Calculated properties

We ran PBE on tetragonal AgAu$_3$IrPt (space group P4mm) (remark: doubtful: it includes the strain energy of another functional's geometry) and found that its alloy formation enthalpy from the P4mm parent compounds PtAg$_2$Au$_3$ and PtIr$_2$Au$_3$ is 72.85 meV atom⁻¹.